DFT results

Within DFT (LDA), ScN in Fm-3m is found to have a formation enthalpy of -2.3 eV/atom. Experimentally, it has a formation enthalpy of -75 kcal/mol (298 K).